We ran DFT-r2SCAN on schafarzikite-type ZnSb2O4 (temperature: 900, carriers: holes, doping: 19) and found that its hole drift mobility along the second-best axis at T = 900 K from AMSET is 1 cm2/V·s, its ratio of POP to total scattering rate for holes in the pristine crystal at T = 900 K is 97 %, its polar optical phonon scattering rate of holes in the pure crystal at 900 K is 830.5 per ps, its hole mobility at p = 10¹⁹ cm⁻³ and 900 K (AMSET) is 1 cm2/V·s, its p-type conductivity at p = 10¹⁹ cm⁻³ and 900 K (AMSET) is 1 S/cm and its peak thermoelectric power factor (PF) for holes along the most favorable axis calculated with AMSET at 900 K is 6.1 μW/(cm K²).